formula; symmetry; system; method; remark; maximum zone-center phonon frequency (no LO-TO splitting) [cm^-1]
Si₃C; C2/m; +1.5% biaxial strain in the (001) plane, other dimensions held; Tersoff (force field); without LO-TO splitting; 1127